Calculated properties

Within DFT-r2SCAN, a (010) slab of orthorhombic Ca3MgO4 in Pmmm (terminated by Ca2O2 over CaMgO2, from the bulk band edges) is found to have an ionisation energy of 3.93 eV.

Within DFT-r2SCAN, a (0001) slab of beta-AgBiSe2 (terminated by a half layer of Ag over Se, from the bulk band edges) is found to have an ionisation energy of 4.79 eV.

Within DFT-HSE06, a (100) slab of monoclinic Sr2NbMoO6 in C2/m (terminated by 2 O over NbMo, from the bulk band edges) is found to have an ionisation energy of 3.96 eV.

A (100) slab of triclinic SmBO3 in P-1 (terminated by O over O and Sm, from the bulk band edges) was studied in DFT-r2SCAN (remark: 4f levels left out), where its ionisation energy equals 6.27 eV.

Within DFT-HSE06, a (001) slab of triclinic KNaFeSi4O10 in P-1 (terminated by O over O and NaFe, from the bulk band edges) is found to have an ionisation energy of 5.37 eV.

Within DFT-HSE06, the (101) surface of Ti2Pd2InBi in I-42d (ending in Pd over TiBi, Pd and TiIn, from the bulk band edges) is found to have an ionisation energy of 4.36 eV.

Within r2SCAN+U, the (10-14) surface of SrNi(SeO4)2 in R-3 (ending in O over O and O, from the bulk band edges) is found to have an ionisation energy of 8.00 eV.

Within DFT-HSE06, a (010) slab of triclinic BaMnP2O7 in P-1 (terminated by 2 O over Mn, from the bulk band edges) is found to have an ionisation energy of 6.81 eV.